Computed values

formula  case  functional  remark  isotropic part of the ²⁹Si hyperfine tensor [MHz]  ²⁹Si anisotropic HFCC A_aniso (A∥ = A_iso + 2A_aniso) [MHz]
Si  ruthenium interstitial, charge -1, spin 1/2, about D2d symmetry, nucleus: Si with 4 Si at 2.36 Å, 6.09 Å from the atom with the most spin, mean of 8 alike  r2SCAN on HSE06 geometries  the isotropic part lacks core polarization  4.25  -0.38